Computed values

osmium iridium boride (Os3Ir2B) (P-6m2); DFT-r2SCAN; total magnetic moment per atom: 0.00 μB per atom
scandium zirconium nitride (Sc2Zr2N3) (C2/m), (201) face; DFT-r2SCAN; surface energy: 2.06 J m-2
Tl2YSb4O12Cl (R-3); r2SCAN+rVV10; compression modulus: 49 GPa
V-Ir-Pt compound VIr2Pt6 (P-31m), (0001) face; DFT-r2SCAN; surface energy: 1.55 J m-2
ordered PtIn0.75Ga0.25 (P2_1/m); DFT-r2SCAN; total magnetic moment per atom: 0.00 μB per atom
GdAg4Cu4In3Ga4Se16 (P-4); r2SCAN+rVV10; ρ: 5.75 g/cm³; decomposition energy ΔEd (compound minus competing phases): 42 meV per atom; cohesive energy per atom: 3.61 eV atom⁻¹
RbCa2Th2Ti4VO16 (P2_1/c); DFT-r2SCAN; formation energy from the elements: -3.40 eV atom⁻¹
Rb6K2Na3InAl4F24 (Cm); DFT-r2SCAN; ρ: 3.80 g/cm³; decomposition energy ΔEd (compound minus competing phases): 22 meV per atom; cohesive energy per atom: 4.56 eV atom⁻¹
GdSeI (Pmmn); DFT-HSE06; calculated band gap: 3.08 eV
lanthanum niobium oxide (LaNb2O6) (Pmma); r2SCANh; ρ: 5.65 g/cm³; decomposition energy ΔEd (compound minus competing phases): 43 meV per atom
Ni6CuGe (Fm-3m); DFT-r2SCAN; compression modulus: 208 GPa
La-Ni-Ga compound LaNiGa3 (Cmmm); DFT-r2SCAN; formation energy from the elements: -0.48 eV atom⁻¹
PbGd15O24 (P1); DFT-r2SCAN; ρ: 7.74 g/cm³; decomposition energy ΔEd (compound minus competing phases): 15 meV per atom; cohesive energy per atom: 6.83 eV atom⁻¹
Tl4SeCl2 (I-42d), (110) face; r2SCAN+rVV10; surface energy: 0.33 J m-2
CdAlBS4 (I-4); r2SCAN+rVV10; volume per atom: 20.2 Å3/atom
Ba5PbBi6O17F (P1); DFT-HSE06; calculated lowest direct bandgap: 1.50 eV